Computed values

Formula & Space group & Method & Remark & Energy relative to the composition-weighted average of HfCoNiIn and ZrCoNiIn in their F$\bar{4}$3m forms [meV/atom] \\
\hline
HfZrCo$_2$Ni$_2$In$_2$ & P$\bar{4}$m2 & r2SCAN+rVV10 & doubtful: it includes the strain energy of another functional's geometry & 0.197 \\